According to r2SCAN+rVV10, the band of the C-H stretch of CH3 bonded to N (the lower in wavenumber of 2 such; 4 modes per cell) at the reacting site after the step O-SiMe3* + Sn(NMe2)4 → O-Sn(NMe2)3* + SiMe3(NMe2) (earlier: SiMe3(NMe2) binds at O-H and loses NMe2 as HNMe2) on hydroxylated (101) face of α-cristobalite SiO₂ with 4.9 OH nm⁻² present as single silanols (1.6 nm² cell) (remark: the product may have lower forms) has an average length of the bonds undergoing the stretching vibration of 1.101 Å and a Cartesian IFC between the bonded atoms in the bond direction of 27.4 eV/Å².